Calculated properties

We ran RPBE-D3(0) on r2SCAN+rVV10 geometries on a single Ne atom on a freestanding 1H-MoSe<sub>2</sub> monolayer with one Se vacancy in the top surface (remark: r2SCAN+rVV10 missed its lab check on the few such cases measured; new bonds form within the sheet) and found that its potential energy at the intrapore minimum (free-gas limit taken as zero) is 2.56 eV.